Computed values

Crystal & Space group & Theory & Result \\
\hline
Ba$_{2}$CoRuO$_{6}$ & C2/m & r²SCAN & site magnetic moment (max.) 2.78 μB; μ$_{0M}$ 0.00 T \\
ZrMoTe$_{2}$S$_{2}$ & P3m1 & r²SCAN & net spin moment 0.00 μB per atom \\